Calculations on OsMnO4 (space group Cmmm) with RPBE (remark: doubtful: it relaxed to a cell whose proportions differ from the given one's by over 8%) yield a net magnetic moment μ of 0.4 μ_B/atom.